CoNiIn2 [P4/mmm], -2.4% biaxial strain in the (001) plane by PBEsol => calculated energy gap 0.00 eV
Cd5Hg3Te8 [Cm] by PBE => a 30.64 Å, b lattice parameter 4.687 Å, lattice constant c 8.094 Å, crystallographic density D_x 6.265 g/cc, average nearest-neighbor distance 2.860 Å, conventional-cell β 94.95 °
Al7PAs6 [Imm2], +1% biaxial strain in the (001) plane by HSE06@PBE (remark: doubtful: the k-mesh, or the interpolation on it, may be too coarse) => calculated energy gap 2.03 eV
kesterite CZTSe, +2% biaxial strain in the (001) plane by PBEsol => E(ε) − E(0) 3.255 meV per atom, mean in-plane stress σ_∥ (positive = tensile) 1.207 GPa
K2NiF4-type K2CoF4 [I4/mmm] by r²SCAN => magnetization M 0.43 Bohr magnetons per atom
MgCd7S6Se2 [P3m1] by PET-MAD-S 1.6 (machine-learned potential) => c44 13.35 GPa, Poisson's ratio from the Hill-averaged bulk and shear moduli 0.376, polycrystalline longitudinal sound velocity 4.084 km/s, polycrystalline shear wave velocity 1.822 km/s, elastic Debye temperature θ_D 207.0 K
Ni3CuIn2 [P-6m2], at 6 GPa by PBEsol => calculated energy gap 0.00 eV
ZrTi2PtSi4 [Pm], -1.5% biaxial strain in the (001) plane by PBEsol => near-Fermi-level density of states (DOS, window half-width ≈ 0.2 eV) 0.543 states/eV per atom, E(ε) − E(0) 3.326 meV per atom, mean in-plane stress σ_∥ (positive = tensile) -2.569 GPa
HfTi2Nb2N5 [R3m], -3% uniaxial strain along [11-20], other dimensions held by SevenNet-0 (machine-learned potential) => E(ε) − E(0) 12.14 meV per atom, axial stress under uniaxial loading (tensile positive) -12.50 GPa
InGa [Pm-3m] by PET-OMat-S (machine-learned potential) => enthalpy of formation 0.05 eV per atom
In2GaSb3Te9, two-dimensional (2D) nanosheet by HSE06@PBE (remark: doubtful: the step to a band edge, which was taken from another method's bands, may not hold here) => calculated minimum direct band gap 0.659 eV
germanium monosulfide (GeS) [Pnma], on the lattice of GeSe by rev-vdW-DF2 => average nearest-neighbor distance 2.436 Å, mean distance between the sulfur site and the 3 closest atoms 2.499 Å
Au2Ag3In3 [Pmm2], -3% uniaxial strain along [100] by PBEsol => a 3.051 Å, b lattice parameter 9.397 Å, lattice constant c 5.203 Å, crystallographic density D_x 11.82 g/cc, average nearest-neighbor distance 2.886 Å, minimum first-shell coordination distance d_min of In 2.873 Å
InAlN2 [P3m1], at 6 GPa by GW (G0W0@LDA) => calculated energy gap 1.97 eV; vs experiment: Al0.5In0.5N (alloy, wurtzite, P63mc): optical gap = 2.56 eV (film, sputtered on sapphire, degenerate n-type 10^20-10^21 cm-3, Burstein-Moss shifted)
L12 Pt3Zn [Pm-3m] by PW91 (remark: doubtful) => average electron speed at the Fermi level 3.835 10⁵ m/s
InAlPAs [R3m], -1% biaxial strain in the (0001) plane by PBEsol => lowest ω_opt(Γ) (< 0 if imaginary) 64.86 cm^-1
NiAgIn [P3m1], on the lattice of NiCuIn by LAK => calculated energy gap 0.00 eV
Si7C6Ge [Cm], at 4 GPa by r²SCAN => volume per atom 11.7 Å3/atom
SiGe3O8 [C2], +1% uniaxial strain along [100] by r²SCAN => hole eff. mass (directional harmonic avg.) 2.743 m_0, E(ε) − E(0) 0.177 meV per atom, axial stress under uniaxial loading (tensile positive) 0.394 GPa
LiCaInF6 [P-31c] by PBE => bulk modulus K 55 GPa
AgBSe2 [I-42d], at 1.5 GPa by PBEsol => calculated energy gap 1.56 eV
NaCdP [P63mc] by HSEsol => calculated minimum direct band gap 0.769 eV
cubic antiperovskite Ca3SnO by PBE => enthalpy of formation -1.63 eV per atom
Mn2FeCo3Ni6 [Pmm2] by PBE => volume per atom 11.2 Å3/atom